First-principles data

Lu2SnS4(101) slab (Pnma, orthorhombic) | RPBE (remark: relaxed again into space group Fd-3m, with a volume 14% larger than its try's) | adsorption energy of H2O by RPBE -0.97 eV
Ni3Pt7(0001) slab (R-3m, rhombohedral), slab: large | RPBE | adsorption energy of H2O by RPBE -0.03 eV | adsorption energy of NH3 by RPBE -0.52 eV | adsorption energy of H2O less that of NH3 by RPBE 0.49 eV